First-principles data

surface reaction Hf(NH₂)I₃_ads → Hf(NH)I₃_ads + H_ads on HfN(100), Hf/N termination | rev-vdW-DF2 (remark: this method puts whole depositions too far uphill) | ΔE_r (each adsorbed species calculated separately): -0.27 eV
surface reaction CH₂C(CH)O_ads → CH₂C(C)O_ads + H_ads on RuAl(110), Al/Ru termination | RPBE//rev-vdW-DF2 (remark: not checked against measurements) | ΔE_r (each adsorbed species calculated separately): 0.05 eV
bare tetragonal W2N(001), of the β-Mo2N type, etch step *NH + HCl(g) → Cl (on 2 W) + *NH-H (HCl splitting its H-Cl bond; once the site has reacted with 1 HCl), A = 1.46 nm² per surface cell | RPBE//r2SCAN+rVV10 (remark: not checked against measurements; its electronic state is in doubt; the product is barely a minimum; the reference surface relaxed to a lower form; the surface is metastable, as it has a lower form) | reaction energy relative to the separated reactants: -0.29 eV
otherwise uncovered (101̄0) surface of InN, reaction Cl* + H* → HCl(g) (recombinative desorption) at two bonded surface atoms (In-Cl and N-H), lateral cell area of 1.61 nm² | HSE06-D3(BJ)//r2SCAN+rVV10 (remark: not checked against measurements) | reaction energy to the separated products: 3.40 eV | ΔE(ads. products), pre-desorption reaction energy: 2.91 eV | desorption energy of the volatile product: 0.48 eV
SiI₂(ads) → SiI(ads) + I(ads) on NbSi₂(101̄2) (Si termination, Si precoverage 15.6 nm⁻²), lateral cell area: 1.53 nm² | r2SCAN+rVV10//rev-vdW-DF2 (remark: not checked against measurements; the surface itself rearranges; the layer rearranges into a lower form than its reference; an adsorbed state may be short-lived; the layer has a lower arrangement that the search missed; the layer is metastable) | ΔE_r (each adsorbed species calculated separately): -0.59 eV
elementary step CH₃OH* → CH₃O* + H* on CO-covered Ir(111) with 3.9 preadsorbed CO per nm², lateral cell area: 1.03 nm² | rev-vdW-DF2 (remark: not checked against measurements) | ΔE_r (each adsorbed species calculated separately): 0.30 eV
clean rutile SnO₂(110) surface, etch step *OH + *OH → *O + H2O(g) (H2O forming from OH and a neighbouring OH; once the site has reacted with 2 HF), 1.29 nm² slab model | HSE06-D3(BJ)//r2SCAN+rVV10 (remark: not checked against measurements; sensitive to the slab's thickness; the initial surface may have a lower form) | reaction energy to separated products: 3.57 eV | ΔE (adsorbed products, before desorption): 1.53 eV
otherwise uncovered (110) surface of In₀.₅Ga₀.₅As, reaction H* + H* → H2(g) (recombinative desorption) at two bonded surface atoms (Ga-H and As-H), lateral cell area of 1.46 nm² | rev-vdW-DF2//r2SCAN+rVV10 (remark: not checked against measurements; one random arrangement of the alloy) | reaction energy to the separated products: -0.08 eV | ΔE(ads. products), pre-desorption reaction energy: -0.14 eV | desorption energy of the volatile product: 0.06 eV
elementary step N₂O* → N₂* + O* on CO-covered Rh(111) with 9.9 preadsorbed CO per nm², lateral cell area: 1.01 nm² | RPBE//rev-vdW-DF2 (remark: not checked against measurements) | ΔE_r (each adsorbed species calculated separately): -1.39 eV
LiF(100), ligand transfer F* + Si(CH3)3(OCH3) → OCH3* + SiF(CH3)3, which hands OCH3 to a top Li atom (originally bonded to 5 F), 1.18 nm² cell | HSE06-D3(BJ)//r2SCAN+rVV10 (remark: not checked against measurements; a surface atom is also pulled from its site) | ΔE from separated reactants to adsorbed products, prior to desorption: 1.21 eV
the reaction TiF4* + SiH3* → TiF3* + SiH3F* on Si/Ti-terminated C54-TiSi2(131) (axes a < b < c) | r2SCAN+rVV10//rev-vdW-DF2 (remark: this method puts whole depositions too far uphill) | ΔE_r (each adsorbed species calculated separately): 0.23 eV
surface reaction CH₂CHCH₂_ads → CH₂CHCH_ads + H_ads on CoSi₂(110), Co/Si termination | RPBE//rev-vdW-DF2 (remark: not checked against measurements) | ΔE_r (each adsorbed species calculated separately): -0.08 eV
the reaction Al(dmap)Cl* → AlCl* + dmap* on Al/Cu-terminated η2-CuAl(001) (axes b < c < a), dmap: 1-dimethylamino-2-propoxide | r2SCAN+rVV10//rev-vdW-DF2 (remark: this method puts whole depositions too far uphill) | ΔE_r (each adsorbed species calculated separately): 0.77 eV
reaction Al(CH3CH(CH2)CH3)3Cl* + ZrCpCl2* → Al(CH3CH(CH2)CH3)2Cl* + Zr(CH3CH(CH2)CH3)CpCl2* on Al-terminated D023-ZrAl3(110) | RPBE//rev-vdW-DF2 (remark: this method puts whole depositions too far uphill) | ΔE_r (each adsorbed species calculated separately): 0.87 eV
amorphous InGaZnO4, reaction Ga-O + HBr → Ga-Br + H-O of one molecule with one Ga-O bond, mean over 3 typical bonds | r2SCAN on r2SCAN+rVV10 geometries (remark: the same calculation in r2SCAN+rVV10 missed its lab check on reaction energies; a learned potential made the glass; the search is unsure in glasses with a metal; at some sites the attacked bond doesn't fully break; at some sites it includes a lasting rearrangement of the glass) | energy of reaction from the separated gas molecule and glass, negative when energetically favored: 1.92 eV
the reaction SiFI3* → SiI3* + F* on Si-terminated hexagonal MoSi2(10-11) | r2SCAN+rVV10//rev-vdW-DF2 (remark: not checked against measurements; the surface itself rearranges; an adsorbate has partly split) | ΔE_r (each adsorbed species calculated separately): -1.03 eV
GaN(0001) with 0.75 ML F (relative to top-layer Ga), ligand transfer F* + SiHCl(CH3)2 → Cl* + SiHF(CH3)2, which hands Cl to a top Ga atom (originally bonded to 3 N and 3 F), A = 1.40 nm² per surface cell | ωB97M-V//r2SCAN+rVV10 (remark: not checked against measurements; other bonds change too; the polar slab has an unscreened field) | ΔE_rxn (separated reactants → separated products): -0.65 eV | energy to desorb the gaseous product: 1.29 eV
elementary step HCHO* → HCO* + H* on PF₃-covered Mo(110) with 3.6 preadsorbed PF₃ per nm², lateral cell area: 1.12 nm² | r2SCAN+rVV10//rev-vdW-DF2 (remark: not checked against measurements) | ΔE_r (each adsorbed species calculated separately): -0.39 eV
formation of SiHCl* and H* from adsorbed SiH₂Cl on (010)-oriented ScSi with Sc/Si surface termination (Miller indices for c < a < b) | optB88-vdW//rev-vdW-DF2 (remark: not checked against measurements; a pose with a barely broken bond is lower) | ΔE_r (each adsorbed species calculated separately): 0.21 eV
the reaction NH3* + F* → NH2* + HF* on Al/Cu-terminated θ-CuAl2(101) | r2SCAN+rVV10//rev-vdW-DF2 (remark: not checked against measurements) | ΔE_r (each adsorbed species calculated separately): 1.32 eV
elementary step AlH(CH₃)₂Cl* + * → AlH(CH₃)Cl* + CH₃* on Al-terminated Ni₂Al₃(101̄1) | r2SCAN+rVV10//rev-vdW-DF2 (remark: this method puts whole depositions too far uphill) | ΔE_r (each adsorbed species calculated separately): -0.52 eV
otherwise H-covered Si(110), reaction SnH3* + H* → SnH2* + H2(g) (elimination from an adsorbed fragment; the group's H leaves with the other site's H) at two bonded surface atoms (Si-SnH3 and Si-H), 1.25 nm² cell | r2SCAN+rVV10 (remark: not checked against measurements) | best-site reaction energy to the separated products: 1.33 eV
Si₂₇C₁₈O₄₅H₅₄ model of porous organosilicate glass (SiCOH) with two methyls for every three silicon atoms, reaction Si-CH3 + CH3OH → Si-OCH3 + CH4 of one molecule with one Si-CH3 bond, one bond chosen for product stability, 1.85 Å long, coordination 3 O + 1 C at the attacked Si and 3 H + 1 Si at the leaving C, angles to the bond at that C 111°, 111°, 112° | rev-vdW-DF2 on r2SCAN+rVV10 geometries (remark: the same calculation in r2SCAN+rVV10 missed its lab check on reaction energies; the glass is a bond-switching model) | E(reacted glass) + E(gas-phase by-product) − E(pristine glass) − E(gas-phase reactant): -1.18 eV
the reaction Ti(CH3)* + H* → Ti* + CH4* on Si/Ti-terminated Ti5Si3(0001) | optB88-vdW//rev-vdW-DF2 (remark: this method puts whole depositions too far uphill; the program warned about an electronic state) | ΔE_r (each adsorbed species calculated separately): 1.27 eV